First-principles data

Formula & Space group & Case & Functional & Remark & Density of states N(E) averaged over approximately EF ± 0.2 eV [states/eV per atom] \\
\hline
Au4CuGa & Cmmm & (010) slab, 21.7 Å slab & vdW-DF-C09 & doubtful & 0.257 \\